Simulation summary

According to PBEsol on r2SCAN geometries, dissolved Ta in iridium monosilicide (IrSi) [Pnma] (rich limits set by the pure elements or spontaneous vacancies, ignoring other compounds) (remark: the same calculation in r2SCAN missed its lab check; this route is in doubt) has an activation energy for Ir-vacancy-mediated diffusion at equilibrium under Ir-rich conditions, referenced to the most stable site of 5.71 eV and an equilibrium Ea for Ir-vacancy-assisted diffusion from the ground-state site, Si-rich of 3.47 eV. At the LAK on r2SCAN geometries level, rutile GeO2 (P42/mnm) with Mo on 6.25% of the Ge sites (2.2×10²¹ cm⁻³) (periodic array of neutral dopants, at the undoped r2SCAN lattice, no spin-orbit coupling) (remark: not checked against measurements) shows a computed mean position of the lowest majority-spin Mo d level in the band gap above the VBM of 0.96 eV, a computed bottom of the lowest majority-spin Mo d level in the gap (above the valence band edge) of 0.86 eV, a computed maximum energy of the lowest majority-spin Mo d band in the gap relative to the valence band maximum of 1.03 eV, a fractional occupation of the lowest majority-channel Mo d level in the gap of 100 % and a share on Mo of the lowest majority-spin Mo d level in the gap of 79 %. At the r2SCAN+rVV10 level, the band of the symmetric Mo-O stretch of O bonded to In and Mo (one mode per cell) at the reacting site after the step MoO2Cl2 → MoO2Cl* + Cl* on bare (110) facet of InAs (1.6 nm² cell) (remark: the product may have lower forms) shows a mean bond length ⟨r⟩ of the stretching bonds of 1.721 angstrom and a k∥ (Cartesian, interatomic, along the bond) of 39.2 eV/Å². According to rev-vdW-DF2, the loss of one I atom from adsorbed SiClI to the Co/Si-terminated CoSi2(110) surface, leaving SiCl* and I* (remark: not checked against measurements) has a ΔE_rxn (species adsorbed separately) of -0.63 eV. According to PBE0-D3(BJ)//ωB97X-D3(BJ), the gas-phase protolysis Ni(CH2CHCH2)Cp + CH3CH(CH3)OH → Ni(CH3CH(CH3)O)Cp + CH3CHCH2 (remark: the same calculation in ωB97M-V missed its lab check on transition metals' reaction enthalpies) has a ΔH_rxn at 298 K of 9.6 kJ mol⁻¹. According to r2SCAN on PBEsol geometries, randomly placed Ge atoms on Al sites in copper dialuminide (CuAl2) [I4/mcm] (11.9 per 100 lattice sites, or 18% of the Al sites) has an approximate Cu share of the projected DOS at the Fermi level of 50 %, an approximate Al share of the projected DOS at the Fermi level of 34 % and an approximate Ge share of the projected DOS at the Fermi level of 16 %. At the r2SCAN+rVV10 level, the reaction Si-O + HF → Si-F + H-O of one molecule with one Si-O bond in La2Si2O7 (amorphous) (at one 1.66 Å bond picked as typical, with the attacked Si bonded to 4 O, and the leaving O to 2 Si at an angle of 118° to the bond) (remark: a learned potential made the glass; other bonds change too) shows a zero-point vibrational energy correction for the pre-reactive complex with respect to the separated molecule and glass of 0.08 eV. According to r2SCAN, an O vacancy with extra F near the Si(001)/SiO2 interface, model 3 (5.6 Å into the amorphous SiO2 from interface 1) (remark: one site in one model; one charge is only metastable; the same calculation in HSE06 missed its lab check) has a (0/-1) charge transition level above the Si VBM of 1.20 eV.